At the RPBE at r2SCAN's lattice level, the gallium-carbon pair (Ga_Si–C_Si) in 4H-SiC (4H polytype, charge state -1, point group Cs) shows a mean distance from C to 3 C neighbours (for the defect's C) of 1.655 Å.